DFT results

[r2SCAN+rVV10] (110) orthorhombic ordered Hg0.75Cd0.25Te surface (Pmn2_1, #31), HgTe termination above HgTe, HgTe and CdTe: tensile surface stress averaged over directions = 0.2 N/m
[r²SCAN] TiCu3 (Pmmn), (010) surface, ending in half a plane of Cu over TiCu: tensile surface stress averaged over directions = 0.8 N/m
[r²SCAN] Ti2ZnC (P63/mmc), (10-10) surface, ending in Zn (out of Ti2Zn) over 2 Ti (out of Ti2Zn) and 2 C: tensile surface stress averaged over directions = 0.0 N/m
[r²SCAN] Ir4ZnB3 (Pmmm), (001) surface, ending in half a plane of Zn over Ir, B and Ir: tensile surface stress averaged over directions = -0.2 N/m
[r2SCAN+rVV10] (100) cubic ordered In0.75Al0.25Sb surface (P-43m, #215), half a plane of In termination above 2 Sb: tensile surface stress averaged over directions = 0.5 N/m
[r2SCAN+rVV10] (121) monoclinic ordered SrTe0.75Se0.25 surface (P2/c, #13), Sr4Te3Se termination above Sr4Te3Se: tensile surface stress averaged over directions = 0.7 N/m
[r²SCAN] CaBi2O4 (C2/c), (10-1) surface, ending in O over O and Ca2Bi2: tensile surface stress averaged over directions = 0.4 N/m
[r²SCAN] Nb2MoRh (P4/mmm), (001) surface, ending in half a plane of Rh over Nb: tensile surface stress averaged over directions = 2.5 N/m
[r²SCAN] (100) orthorhombic intermetallic LaMg4Co surface (Pmma, #51), half a plane of LaMgCo termination above Mg: tensile surface stress averaged over directions = 1.0 N/m
[r²SCAN] (101) tetragonal barium niobium oxide Ba3Nb5O15 surface (P4/mbm, #127), O (out of NbO2) termination above Nb (out of NbO2), 2 O (out of NbO2), BaO2, NbO (out of NbO2), BaNbO3 and NbO2: tensile surface stress averaged over directions = 1.0 N/m
[r²SCAN] (111) rock salt AsY surface, half a plane of Y termination above As: tensile surface stress averaged over directions = -1.0 N/m
[r²SCAN] (131) orthorhombic intermetallic CoPd5 surface (Cmmm, #65), CoPd5 termination above CoPd5: tensile surface stress averaged over directions = 2.1 N/m
[r2SCAN+rVV10] (010) orthorhombic Ag2GeS2Te surface (Imm2, #44), Ag termination above S: tensile surface stress averaged over directions = -0.6 N/m
[r²SCAN] (011) orthorhombic scandium zirconium nitride ScZr2N2 surface (Immm, #71), Zr termination above N: tensile surface stress averaged over directions = 2.3 N/m
[r²SCAN] (110) orthorhombic cobalt germanide CoGe2 surface (Cmce, #64), Ge termination above Co: tensile surface stress averaged over directions = 0.9 N/m
[r2SCAN+rVV10] (01-1) triclinic C2H7GdO8S surface (P-1, #2), O termination above H: tensile surface stress averaged over directions = 0.2 N/m
[r²SCAN] NbIr (Pmma), (100) surface, ending in NbIr over NbIr: tensile surface stress averaged over directions = 4.8 N/m
[r²SCAN] (10-12) trigonal silver scandium selenide AgScSe2 surface (P-3m1, #164), Se termination above AgSc: tensile surface stress averaged over directions = -0.1 N/m
[r²SCAN] (100) tetragonal intermetallic La2Ni2In surface (P4/mbm, #127), La termination above Ni: tensile surface stress averaged over directions = 1.1 N/m
[r²SCAN] NbSi (Cmcm), (111) surface, ending in Si over Nb: tensile surface stress averaged over directions = 2.3 N/m
[r2SCAN+rVV10] (10-11) rhombohedral Sb3Se4 surface (R-3m, #166), Se termination above Sb, Se and Sb: tensile surface stress averaged over directions = 0.7 N/m
[r²SCAN] Ru2Al3 (I4/mmm), (001) surface, ending in Al over Ru: tensile surface stress averaged over directions = 2.3 N/m
[r²SCAN] (10-10) hexagonal zirconium manganese antimonide Zr5MnSb3 surface (P-62m, #189), Sb termination above Sb and 2 Zr: tensile surface stress averaged over directions = 2.3 N/m
[r²SCAN] (010) triclinic Ho2O14S2Te2Zn surface (P-1, #2), O termination above O and OTe (remark: 4f levels left out): tensile surface stress averaged over directions = 0.3 N/m